Computed values

## Σ3 (11-1)/(-1-15)[1-10] asymmetric tilt grain boundary in CsCl-type RhAl
r2SCAN results
closest Al-Al approach: 2.67 Å
shortest Al–Rh interatomic distance: 2.45 Å
closest Rh-Rh approach: 2.71 Å

## non-crystalline In–Ga–Zn oxide with [In]:[Ga]:[Zn] = 2:2:1, O atom (bonded to 2 In and 1 Ga; 1.49 Å from the defect) at interstitial H (charge -1; as a hydroxyl; nearest metals In at 2.5 Å, In at 2.7 Å, Ga at 2.8 Å, In at 2.8 Å and In at 2.9 Å)
LAK on r²SCAN geometries results
remark: such values missed their lab check; a learned potential made the glass; metals trap two of the electrons, and in HSE06 such forms are almost never as stable as charge +1
¹⁷O QCC (C_Q): 3.13 MHz

## electron-impact polar dissociation of SnBr gas to Br⁻ + Sn⁺
CCSD(T)//ωB97X-D3(BJ) results
remark: not checked against measurements
reaction threshold energy from thermochemistry at 0 K: 7.15 eV

## surface reaction SiCl2I2* → SiCl2I* + I* on the Ni-terminated δ-Ni2Si(100) surface (axes b < a < c)
harmonic transition-state theory on rev-vdW-DF2 results
remark: this method missed its lab check on barriers; the barrier may be too low, as DFT didn't follow the whole path
log₁₀ of the forward rate constant kf (s⁻¹) at 200 °C: 10.4
log₁₀ of the forward rate constant kf (s⁻¹) at 300 °C: 10.9
log₁₀ of the forward rate constant kf (s⁻¹) at 400 °C: 11.2
log10 of the reactive sticking coefficient at 300 °C: 0.0

## β-Si3N4(0001) with 6.0 NH2 and 6.0 NH per nm², etch step (*N)2(*NH)Si(NH2) + HF(g) + H2O(g) → (*N)2SiF(NH2)···*NH2 + H2O(g) (HF adding across the Si-N back bond (to *NH), with H2O as the proton's relay), 1.50 nm² cell
r²SCAN+rVV10 results
product-state length of the new Si-F bond: 1.83 Å
product-state length of the new N-H bond: 1.06 Å

## clean (111) surface of copper, reaction [I]* + Hf(NMe2)4 → NMe2* + [I]Hf(NMe2)3 (Hf(NMe2)4 = tetrakis(dimethylamido)hafnium) at a full inhibitor layer of iodoethane (bound by EtI → C2H5* + I*; 2.7 per nm²), 1.48 nm² surface unit cell
optB88-vdW//r²SCAN+rVV10 results
remark: not checked against measurements; from a constrained structure, not a true saddle
transition-state energy relative to the separated reactants: 0.59 eV
Ea from the adsorbed state: 1.47 eV

## fcc Pt, interstitial nitrogen diffusion, path: the lowest for long-range travel
RPBE results
remark: the same calculation in PBEsol missed its lab check
lowest principal value of the elastic dipole difference, saddle point minus orientation-averaged ground state (positive = expansive): -3.5 eV
ΔP2 (ΔP1 ≤ ΔP2 ≤ ΔP3), principal values of the saddle-point elastic dipole minus the orientation-averaged ground-state dipole, positive = expansive: 4.9 eV
maximum eigenvalue of the elastic dipole difference P_saddle − ⟨Pgs⟩, with ⟨ ⟩ the average over orientations (positive = expansive): 7.4 eV

## the aqueous reaction HCl + Zn(OH)(OSn(OH)3)(H2O)2 → Sn(OH)4 + ZnCl(OH)(H2O)2, undissociated molecules at 1 mol/L in pure water, no explicit solvent
r²SCAN-D4/SMD//B3LYP-D4 results
remark: checked against only a few measurements
Gibbs free energy of reaction at 25 °C: -101.2 kJ mol⁻¹